First-principles data

ThMn6Pt21 (R-3)
functional: r²SCAN
highest magnetic moment on any atom: 4.12 μB
volume magnetization μ0M: 0.76 T
absolute DOS spin polarization at EF: 6 %
min(E_non-FM) − EFM: 15 meV per magnetic atom

CsSb2Sc2 (I4/mmm)
functional: r2SCAN+rVV10
remark: the magnetic order is undecided
highest magnetic moment on any atom: 0.32 μB
volume magnetization μ0M: 0.00 T
absolute DOS spin polarization at EF: 0.00 %
min(E_non-FM) − EFM: -1 meV per magnetic atom

AlMn (C2/m)
functional: r²SCAN
highest magnetic moment on any atom: 3.39 μB
volume magnetization μ0M: 0.00 T
absolute DOS spin polarization at EF: 0.00 %
min(E_non-FM) − EFM: -44 meV per magnetic atom
lab value: AlMn (phase not stated): saturation magnetisation 0.704 T; AlMn (τ, P4/mmm): ordered moment 1.94 μB (for Mn)

BaLa12MoO24Sn2 (P-1)
functional: r²SCAN
remark: the magnetic order is undecided
highest magnetic moment on any atom: 2.15 μB
volume magnetization μ0M: 0.07 T
min(E_non-FM) − EFM: 0.0 meV per magnetic atom

F2Na (Pnnm)
functional: r2SCAN+rVV10
highest magnetic moment on any atom: 0.48 μB
volume magnetization μ0M: 0.30 T
min(E_non-FM) − EFM: 2 meV per magnetic atom

Fe14Si4Te5 (Cmmm)
functional: r²SCAN
highest magnetic moment on any atom: 2.79 μB
volume magnetization μ0M: 0.00 T
absolute DOS spin polarization at EF: 0.00 %
min(E_non-FM) − EFM: -50 meV per magnetic atom

CuMg9O10 (C2/m)
functional: r2SCAN+U
highest magnetic moment on any atom: 0.72 μB
volume magnetization μ0M: 0.00 T
min(E_non-FM) − EFM: -1 meV per magnetic atom

Ga7Sn8Ti20 (C2/m)
functional: r²SCAN
remark: the magnetic order is undecided
highest magnetic moment on any atom: 0.60 μB
volume magnetization μ0M: 0.13 T
absolute DOS spin polarization at EF: 9 %
min(E_non-FM) − EFM: 3 meV per magnetic atom

K4Mn15S21 (C2/m)
functional: r²SCAN
remark: the magnetic order is undecided
highest magnetic moment on any atom: 4.24 μB
volume magnetization μ0M: 0.56 T
absolute DOS spin polarization at EF: 69 %
min(E_non-FM) − EFM: -5 meV per magnetic atom

MnCH3PO3·H2O (Pmn21)
functional: r2SCAN+U+rVV10
highest magnetic moment on any atom: 4.23 μB
volume magnetization μ0M: 0.00 T
min(E_non-FM) − EFM: -8 meV per magnetic atom

O14ReTi6 (P-421m)
functional: r²SCAN
highest magnetic moment on any atom: 1.23 μB
volume magnetization μ0M: 0.00 T
min(E_non-FM) − EFM: -128.7 meV per magnetic atom

ScHfN2 (P63/mmc)
functional: r²SCAN
remark: the magnetic order is undecided
highest magnetic moment on any atom: 0.06 μB
volume magnetization μ0M: 0.05 T
absolute DOS spin polarization at EF: 21 %